Simulation summary

BaSrCu3O5 (Amm2) | DFT (LDA) | energy of formation -1.78 eV/atom
orthorhombic Sr2Pd3 (No. 71) | DFT (PBEsol) | energy of formation -0.57 eV/atom
tetragonal CoNiSi2 (No. 99) | SevenNet-l3i5 (machine-learned potential) | energy of formation -0.50 eV/atom
tetragonal SrCoSi (No. 129) | hybrid DFT (HSE06) | energy of formation -0.30 eV/atom
orthorhombic TlGa3O4Cl4 (No. 42) | SCAN+rVV10 | energy of formation -1.50 eV/atom
orthorhombic Ge3Si2C3 (No. 42) | DFT (PBEsol) | energy of formation 0.31 eV/atom
cubic Ba2TiSnS6 (No. 225) | DFT (r2SCAN) | energy of formation -1.52 eV/atom
orthorhombic MnInAl (No. 47) | DFT (r2SCAN) | energy of formation -0.03 eV/atom
cubic TaAlPt4 (No. 216) | mBEEF | energy of formation -0.36 eV/atom
rhombohedral KGeP (No. 160) | DFT (r2SCAN) | energy of formation -0.37 eV/atom
tetragonal CuAl2AsTe2 (No. 119) | hybrid DFT (HSE06) | energy of formation -0.53 eV/atom
tetragonal Zr2As (No. 129) | mBEEF | energy of formation -0.96 eV/atom